DFT results

When the reaction Al(iPr-amd)(C2H5)2* → Al(iPr-amd)(C2H5)* + C2H5* on Al/Cu-terminated θ-CuAl2(101) (iPr-amd: N,N'-diisopropylacetamidinate) is calculated with rev-vdW-DF2 (remark: this method puts whole depositions too far uphill), the reaction energy for separately adsorbed reactants and products is -0.55 eV.
We ran BEEF-vdW on rev-vdW-DF2 geometries on an ordered monolayer of the alkene C8H3F5 (Si-H* + R-CH=CH2 → Si-CH2CH2R*, R = pentafluorophenyl) on Si(111), with one H on each top Si atom (remark: this kind of calculation missed its lab check) and found that its coverage Γ of lowest E per molecule (tested at 2.61, 3.13 and 3.91) is 3.91 molecules/nm².
When the dissociation of adsorbed CH₃CH₂I into adsorbed CH₂CH₂I and H on PF₃-precovered Ir(111) (2.9 PF₃ per nm²) (cell cross-section 1.03 nm^2) is calculated with harmonic transition-state theory on r²SCAN+rVV10//rev-vdW-DF2 (remark: the same calculation in rev-vdW-DF2 missed its lab check on clean surfaces' barriers; any barrier to entering the layer is left out), the log10 of the probability of reaction per impinging gas molecule at 300 °C, provided the layer does not block it is -0.2.
When HI(ads) → H(ads) + I(ads) over Ru(0001) at 9.8 nm⁻² CO precoverage (cell cross-section 1.02 nm^2) is calculated with harmonic transition-state theory on optB88-vdW//rev-vdW-DF2 (remark: the same calculation in rev-vdW-DF2 missed its lab check on clean surfaces' barriers; the saddle is mainly another motion than the bond's breaking), the base-10 logarithm of the forward reaction rate constant in s⁻¹ at 200 °C is 12.5, the base-10 logarithm of the forward reaction rate constant in s⁻¹ at 300 °C is 12.6, the base-10 logarithm of the forward reaction rate constant in s⁻¹ at 400 °C is 12.6 and the log10 of the backward rate constant in site⁻¹ s⁻¹ at 300 °C and unit coverages is -1.3.
We ran r²SCAN ΔSCF on r²SCAN+rVV10 geometries on a Si atom (in H4Si2; bonded to 2 H and Si, and to N of the surface; one of 2 alike) of reacted Si2H6 (split into H4Si2 (on N) and 2 × H (on Ga)) on bare GaN(10-10) (coverage 1.01 per nm²) (remark: not checked against measurements; other products may be lower) and found that its Si 2p3/2 XPS chemical shift referenced to the Si atom bonded to Si and 3 H in the free Si₂H₆ molecule is -0.54 eV, its Si 2p3/2 chemical shift in the initial-state approximation, referenced to silicon bonded to 3 H and one Si in the free Si₂H₆ molecule is 1.37 eV and its Si 2p3/2 final-state shift vs. Si with 3 H and one Si as nearest neighbors in Si₂H₆ vapor is -1.91 eV.
We ran ωB97M-V/C-PCM//B3LYP-D4 on the aqueous oxidation of the Si-As bond of SiH2(OH)-AsH2 (a cluster model of arsenic-doped silicon) by H2SO5 (3 more explicit waters, c(etchant) = 1 mol/L, etchant preassembled, oxidation in multiple steps) (remark: this method missed its lab check; the change with temperature is unreliable; B3LYP-D4 and ωB97M-V disagree, so the saddle may be misplaced) and found that its decadic logarithm of the Eyring–Polanyi rate per bond in s⁻¹ at 80 °C with the pre-formed etchant complex at 1 mol dm⁻³ is -2.2 and its decadic logarithm of the Eyring–Polanyi rate per bond in s⁻¹ at 130 °C with the pre-formed etchant complex at 1 mol dm⁻³ is -1.5.
We ran r²SCAN+rVV10 on polar o-HfO₂ with 12.5% of the cations replaced by La and 3.12% of the O sites left vacant as compensation ((001) film, in-plane biaxial strain -2%, a single quasi-random Hf₂₈La₄O₆₂ configuration, best (lowest) unconstrained path found for reversing P in 32 f.u.) (remark: the polar phase is strongly distorted) and found that its volume per cation at the transition state is 33.92 Å³ and its calculated bandgap energy (at the transition state) is 4.25 eV.
We ran LAK ΔSCF on r²SCAN geometries on an In atom (with a share of the trapped electrons; neighbours O at 2.13, 2.23, 2.27 and 2.31 Å; nearest metal In at 2.85 Å; 1.89 Å from the defect) at an O vacancy holding one H (charge -1; as H on metal; the missing O was bonded to 3 In; nearest metals In at 1.7 Å, In at 1.9 Å, In at 2.2 Å, In at 3.3 Å and In at 3.7 Å) in amorphous In₂O₃ (remark: not checked against measurements; a learned potential made the glass; the structure isn't a minimum in HSE06; it may ionize in a larger cell; metals trap two of the electrons, and in HSE06 such forms are almost never as stable as charge +1; without the cell's charged background, about 0.2 eV higher per unit of positive charge) and found that its ΔE_B(In 3d) with respect to the pristine-film In average is -0.15 eV.
When Re substituting for Si in zinc-blende Si₀.₅Ge₀.₅ (an ordered alloy, charge 0, spin 1/2, about D2d symmetry, nucleus: Si with 4 Ge at 2.40 to 2.41 Å, 3.93 Å from the atom with the most spin, mean of 8 alike) is calculated with hybrid DFT (HSE06) (remark: the isotropic part lacks core polarization), the ²⁹Si Fermi contact term is -23.0 MHz and the axial component b of the ²⁹Si hyperfine tensor (A∥ = a + 2b) is -2.16 MHz.
When B substituting for Ga paired with Cu substituting for Ga in GaAs (charge 0, atom: Cu with 4 As at 2.37 to 2.40 Å, part of the defect) is calculated with DFT (r2SCAN) (remark: the ground state's spin is unsure), the Cu Bader charge q (ground state) is 0.24 e.
When a vacancy of Zr next to interstitial H in ZrSiO4 (I41/amd) (charge -3, C1 symmetry, local vibrational mode: the only one, mainly a stretch of O-H) is calculated with PBEsol at r²SCAN's lattice, the vibrational frequency in the harmonic approximation is 3339 1/cm.
When the gas-phase dissociation Ti(vinyl)(NMe2)3⁻ → Ti(NMe2)3 + C2H3⁻ is calculated with ωB97M-V//ωB97X-D3(BJ) (remark: not checked against measurements), the dissociation energy D_0 is 3.01 eV.
When the aqueous oxidation of the Si-Si bond of SiF3-SiH2PH2 (a cluster model of phosphorus-doped silicon) by HO2⁻ (stepwise oxidation mechanism, 3 additional explicit waters, etchant concentration 1 mol/L) is calculated with ωB97M-V/SMD//B3LYP-D4 (remark: this method missed its lab check), the reactant complex (RC) electronic energy relative to infinitely separated reactants is -32.9 kJ mol⁻¹, the adduct-intermediate electronic energy measured from the reactants at infinite separation is -124.0 kJ mol⁻¹, the electronic energy of the second transition state relative to the separated reactants (2 Si-O bonds form, Si-Si breaks, O-O breaks and H transfer) is -79.6 kJ/mol and the electronic energy of the exit-channel complex relative to the separated-reactant asymptote is -683.2 kJ mol⁻¹.
We ran HSE06 ΔSCF on r²SCAN+rVV10 geometries on an N atom (bonded to 2 H and N, and to Zr of the surface) of intact adsorbed N2H4 on bare monoclinic ZrO2(-111) (coverage 0.75 per nm²) (remark: not checked against measurements) and found that its N 1s XPS chemical shift referenced to the N atom bonded to N and 2 H in the free N₂H₄ molecule is 0.93 eV.
When Co on La's site in hexagonal La2O3 (P-3m1) (charge 0, spin 2, about Cs symmetry, nucleus: La with 7 O at 2.36 to 2.73 Å, 3.96 Å from the atom with the most spin, mean of 2 alike) is calculated with DD-PBE0 on HSE06 geometries (remark: hardly checked against measurements for such a metal; the isotropic part lacks core polarization), the isotropic HFCC for lanthanum-139 is 4.91 MHz and the lanthanum-139 axial hyperfine parameter b (with A∥ = a + 2b) is 0.96 MHz.
When the band of the antisymmetric Mo-C stretch of C bonded to Mo and O (3 modes per cell) at the reacting site after the step Mo(CO)6 → Mo(CO)5* + CO* on clean Cu(111) surface (supercell cross-section 0.9 nm²) is calculated with r²SCAN+rVV10 (remark: such values missed their lab check in r2SCAN+rVV10; the product may have lower forms), the intensity-weighted ⟨ν̃_harm⟩ is 392 1/cm.
We ran r²SCAN+rVV10 on the reaction N-Ta(NtBu)(NEt2)2* + H → N-Ta(NtBu)(NEt2)(NEtCHMe)* + H2 (hydrogen abstraction by a radical; following N-H* + Ta(NtBu)(NEt2)3 → N-Ta(NtBu)(NEt2)2* + HNEt2; the grafted Ta is bonded to one N of the surface) on TaN(0001) (θ phase), NH-terminated with every next-layer N site filled by NH (periodic surface cell, 0.89 nm²) (remark: not checked against measurements; its electronic state is in doubt) and found that its desorption energy of the gaseous product is 0.05 eV.
When the reaction MoCp(CO)2(NO)* → Mo(CO)2(NO)* + (Cp)* on Mo(111) is calculated with rev-vdW-DF2 (remark: this method missed its lab check; an adsorbate's ring lies on the surface, and has nearly left its metal; it probably has a faster way to split), the barrier height from the adsorbed reactant to the transition state is 0.75 eV.
We ran rev-vdW-DF2 on an ordered monolayer of the thiol C12H10S (R-SH → RS* + ½ H2, R = biphenyl-4-yl) on bare Ni(111) surface (3.21 × 10¹⁴ molecules/cm², 1 per cell) (remark: not checked against measurements; uncertain by about 0.2 μB) and found that its spin moment change Δm_s of the FM slab on coating is -0.7 μB per molecule.
We ran ωB97X-D3(BJ) on an intermediate of the gas-phase ligand exchange NbCp(CO)4 + AlH3 → NbH(CO)4 + AlH2Cp (singlet spin state, old bonds retained alongside the new) and found that its entropy minus the summed entropies of the isolated reactants, all at 1 bar and 298 K is -148.6 J/(mol K), its r(Nb–Al) for the extra bond linking the two reactants is 3.24 angstrom, its Nb–Al Mayer BO (additional inter-reactant bond) is 0.22 and its sum of Hirshfeld atomic charges Σq over the fragment from reactant 1 is 0.17 e.
We ran HSE06 on r²SCAN geometries on a Ga atom (neighbours O at 1.83, 1.87, 1.87 and 1.88 Å; nearest metal Ga at 2.97 Å; 4.08 Å from the defect) at an O vacancy with one H 3.4 Å away (charge 0; as H on metal; the missing O was bonded to 3 Ga; the metals nearest to the vacant site are Ga at 2.2 Å, Ga at 2.4 Å, Ga at 2.6 Å, Ga at 3.1 Å and Ga at 3.3 Å) in amorphous Ga2O3 (remark: a learned potential made the glass; this form is never the stable one in HSE06) and found that its s-projected atomic spin population (PAW sphere) is 0.002 electrons, its p-projected spin density integrated over the atomic PAW sphere is 0.003 electrons and its n_d↑ − n_d↓ in the atom's PAW sphere is 0.001 electrons.
When an O atom (bonded to 4 In; 2.74 Å from the defect) at an O vacancy (charge 0; the missing O was bonded to 4 In; nearest metals In at 1.9 Å, In at 2.3 Å, In at 2.6 Å, In at 2.6 Å and In at 2.8 Å) in a-InGaZnO (In:Ga:Zn = 3:1:1) is calculated with DFT (r2SCAN) (remark: not checked against measurements; a learned potential made the glass; it may ionize in a larger cell; with the core hole its sign may differ), the initial-state chemical shift of the O 1s binding energy from its mean in the defect-free film is 0.07 eV and the defect-induced initial-state shift in the O 1s binding energy of the same atom is 0.09 eV.
When an O atom (bonded to 3 Ga; 2.74 Å from the defect) at interstitial H (charge -1; as a hydroxyl; nearest metals Ga at 2.2 Å, In at 2.6 Å, Ga at 2.8 Å, Ga at 2.8 Å and Ga at 3.1 Å) in amorphous In-Ga oxide (In:Ga = 1:5) is calculated with DFT (r2SCAN) (remark: such values missed their lab check; a learned potential made the glass; metals trap two of the electrons, and in HSE06 such forms are almost never as stable as charge +1; includes a lasting rearrangement of the glass), the oxygen-17 quadrupolar coupling C_Q is 5.53 MHz and the η_Q is 0.57.
We ran HSE06 on r²SCAN+rVV10 geometries on cubic zinc-blende AlN with 25% of the cations substituted by Sr and 25% by Sn (fully relaxed Al₂₄Sr₁₂Sn₁₂N₄₈ supercell, one special quasi-random structure) (remark: this method missed its lab check) and found that its calculated bandgap energy (counting any defect levels) is 1.09 eV.